DFT results

- CoPtNi3Al3 (Amm2), +1.5% biaxial strain in the (010) plane: r2SCAN meta-GGA lattice parameter along the a axis 2.826 angstrom, cell length b 8.144 angstrom, lattice parameter c 8.483 angstrom, crystal density 8.692 g/cc, mean distance to the closest neighbouring atom 2.469 angstrom, min. Al–1NN distance 2.429 angstrom
- intermetallic CuZn7 (Fm-3m): GGA-PBEsol mean density of states in a window of roughly ±0.2 eV centred on E_F 0.306 states/eV per atom
- intermetallic MnNiAl2 (P4/mmm): r2SCAN meta-GGA (remark: without LO-TO splitting) highest phonon wavenumber at q = 0 (without LO–TO splitting) 323 cm^-1
- intermetallic TiRh4Al5 (P4/mmm), (001)-plane biaxial strain: -2.25%: r2SCAN meta-GGA lattice parameter along the a axis 2.888 angstrom, lattice parameter c 16.27 angstrom, crystal density 7.269 g/cc, mean distance to the closest neighbouring atom 2.581 angstrom, min. Al–1NN distance 2.544 angstrom, maximum distance from Al to its first-shell neighbors 3.086 angstrom